Simulation summary

## Cu2GaAlO4 [No. 164], uniaxial strain ε = +2% along [0001]
revPBE+D3(BJ) results
remark: doubtful
hole mass (harmonic mean over directions): 1.831 m_e

## Li2SeO [No. 186]
DFT (LDA) results
formation energy: -1.15 eV per atom

## MoN [P63/mmc], +5.4% shear strain between [1-100] and [0001]
DFT-PBE results
mean distance to the nearest neighbour: 2.121 Å
shortest distance from Mo to its first shell of neighbours: 2.095 Å
longest distance from Mo to its first shell of neighbours: 2.279 Å

## Ga5Al3N8 [P3m1]
DFT-PBE results
lattice constant a: 6.366 Å
lattice constant c: 5.168 Å
density: 4.958 g/cm³
mean distance to the nearest neighbour: 1.928 Å

## CaAu2Si2 [No. 139]
vdW-DF-cx results
density of states within about 0.2 eV of the Fermi level: 0.280 states/eV per atom

## MoWS4 [No. 187], (0001) biaxial strain, ε = +2%
PET-MAD-S 1.6+D3(BJ) (machine-learned potential) results
remark: without LO-TO splitting
highest zone-center phonon frequency: 431 cm⁻¹

## orthorhombic GdScO3, (001) biaxial strain, ε = +3%
LAK results
net magnetic moment: 1.40 μB per atom

## Ca2CdSb [No. 38]
PBE+D3(BJ) results
density of states within about 0.2 eV of the Fermi level: 0.286 states/eV per atom
mean Fermi velocity: 4.843 10⁵ m/s

## NaLi2H3 [No. 164], uniaxial strain ε = -1% along [11-20]
WC results
calculated smallest direct gap: 3.671 eV

## Pt2Pd2GeSi3 [No. 6], (001) biaxial strain, ε = -0.8%
DFT-PBEsol results
density of states within about 0.2 eV of the Fermi level: 0.280 states/eV per atom
energy relative to the unstrained cell: 1.487 meV/atom
mean in-plane stress, positive in tension: -1.850 GPa

## TaNbP2 [No. 187]
PET-OMat-S (machine-learned potential) results
lowest optical phonon at the zone centre (negative if imaginary): 74.11 cm⁻¹

## CdF2, sheet, +3.2% uniaxial strain along a shortest lattice vector, other dimensions held
DFT-PBE results
energy relative to the unstrained cell: 4.060 meV/atom
uniaxial stress, positive in tension: 1.280 N/m